Computed values

With PBEsol, we obtain for AgNb4 in No. 87 a second-order elastic constant C33 of 231.6 GPa, a second-order elastic constant C44 of 57.00 GPa, a Poisson's ratio from the Hill-averaged bulk and shear moduli of 0.355, a polycrystalline P-wave velocity of 5.107 km s⁻¹, a polycrystalline transverse sound velocity of 2.418 km s⁻¹ and a θ_D^el of 311.6 K. With LDA, we obtain for CsRbPdC2 in P3m1 a second-order elastic constant C33 of 261.4 GPa, a second-order elastic constant C44 of 4.55 GPa and a Poisson's ratio from the Hill-averaged bulk and shear moduli of 0.334. With HSE06, we obtain for CdPt6Sc in No. 123 a second-order elastic constant C33 of 279.7 GPa, a second-order elastic constant C44 of 93.13 GPa, a Poisson's ratio from the Hill-averaged bulk and shear moduli of 0.343, a polycrystalline P-wave velocity of 4.227 km s⁻¹, a polycrystalline transverse sound velocity of 2.066 km s⁻¹ and a θ_D^el of 275.3 K. Calculations on Al3As6Ga2In in No. 156 (fixed InGa2Al3P6 cell) with PBEsol yield a second-order elastic constant C33 of 195.6 GPa, a second-order elastic constant C44 of 25.29 GPa, a Poisson's ratio from the Hill-averaged bulk and shear moduli of 0.362, a polycrystalline P-wave velocity of 5.463 km s⁻¹, a polycrystalline transverse sound velocity of 2.541 km s⁻¹ and a θ_D^el of 308.3 K. Calculations on MnO6SrTe in No. 149 with HSE06 yield a second-order elastic constant C33 of 128.2 GPa, a second-order elastic constant C44 of 42.98 GPa, a highest spin magnetic moment among all atomic sites of 2.750 Bohr magnetons, a Poisson's ratio from the Hill-averaged bulk and shear moduli of 0.285, a polycrystalline P-wave velocity of 6.026 km s⁻¹ and a polycrystalline transverse sound velocity of 3.304 km s⁻¹. With PBEsol, we obtain for Br2Cl4STl2 in No. 139 a second-order elastic constant C33 of 30.09 GPa, a second-order elastic constant C44 of 12.05 GPa, a Poisson's ratio from the Hill-averaged bulk and shear moduli of 0.291, a polycrystalline P-wave velocity of 2.518 km s⁻¹, a polycrystalline transverse sound velocity of 1.367 km s⁻¹ and a θ_D^el of 153.3 K. Calculations on Cu5Mo in No. 189 (fixed MoPd5 cell) with r2SCAN yield a second-order elastic constant C33 of 126.5 GPa, a second-order elastic constant C44 of 28.28 GPa, a Poisson's ratio from the Hill-averaged bulk and shear moduli of 0.264, a polycrystalline P-wave velocity of 3.423 km s⁻¹, a polycrystalline transverse sound velocity of 1.940 km s⁻¹ and a θ_D^el of 261.3 K. Calculations on Al4IrRh3 in No. 123 with r2SCAN yield a second-order elastic constant C33 of 357.2 GPa, a second-order elastic constant C44 of 124.6 GPa, a Poisson's ratio from the Hill-averaged bulk and shear moduli of 0.279, a polycrystalline P-wave velocity of 6.294 km s⁻¹, a polycrystalline transverse sound velocity of 3.484 km s⁻¹ and a θ_D^el of 488.4 K. Calculations on YAu3B2 in P6/mmm with r2SCAN yield a second-order elastic constant C33 of 217.0 GPa, a second-order elastic constant C44 of 62.08 GPa, a Poisson's ratio from the Hill-averaged bulk and shear moduli of 0.363, a polycrystalline P-wave velocity of 4.193 km s⁻¹, a polycrystalline transverse sound velocity of 1.944 km s⁻¹ and a θ_D^el of 261.5 K. Calculations on CCoLa2Ni in No. 123 with r2SCAN yield a second-order elastic constant C33 of 308.8 GPa, a second-order elastic constant C44 of 12.21 GPa and a Poisson's ratio from the Hill-averaged bulk and shear moduli of 0.340. Calculations on RbNiO6I in P312 (on the lattice of KNiO6I) with LDA+U yield a second-order elastic constant C33 of 92.56 GPa, a second-order elastic constant C44 of 34.52 GPa, a Poisson's ratio from the Hill-averaged bulk and shear moduli of 0.329, a polycrystalline P-wave velocity of 5.355 km s⁻¹, a polycrystalline transverse sound velocity of 2.705 km s⁻¹ and a θ_D^el of 376.1 K. With r2SCAN, we obtain for Na2Zn2GeSn in P-6m2 (on the lattice of Sr2Zn2GeSn) a second-order elastic constant C33 of 4.12 GPa, a second-order elastic constant C44 of 6.55 GPa, a Poisson's ratio from the Hill-averaged bulk and shear moduli of 0.297, a polycrystalline P-wave velocity of 2.347 km s⁻¹, a polycrystalline transverse sound velocity of 1.260 km s⁻¹ and a θ_D^el of 140.7 K. With r2SCAN, we obtain for ordered Mg0.4Cd0.6Se in No. 119 a second-order elastic constant C33 of 61.19 GPa, a second-order elastic constant C44 of 23.56 GPa, a Poisson's ratio from the Hill-averaged bulk and shear moduli of 0.356, a polycrystalline P-wave velocity of 3.930 km s⁻¹, a polycrystalline transverse sound velocity of 1.858 km s⁻¹ and a θ_D^el of 205.5 K. With HSE06, we obtain for AgIn2LiSe4 in No. 82 a second-order elastic constant C33 of 53.07 GPa, a second-order elastic constant C44 of 22.12 GPa, a Poisson's ratio from the Hill-averaged bulk and shear moduli of 0.329, a polycrystalline P-wave velocity of 3.448 km s⁻¹, a polycrystalline transverse sound velocity of 1.742 km s⁻¹ and a θ_D^el of 193.0 K. With PBEsol, we obtain for CN2Zn in No. 194 a second-order elastic constant C33 of 414.2 GPa, a second-order elastic constant C44 of 6.47 GPa and a Poisson's ratio from the Hill-averaged bulk and shear moduli of 0.393. Calculations on BW in No. 141 (fixed MnB cell) with r2SCAN yield a second-order elastic constant C33 of 1472 GPa, a second-order elastic constant C44 of 461.1 GPa, a Poisson's ratio from the Hill-averaged bulk and shear moduli of 0.279, a polycrystalline P-wave velocity of 8.316 km s⁻¹, a polycrystalline transverse sound velocity of 4.602 km s⁻¹ and a θ_D^el of 751.1 K.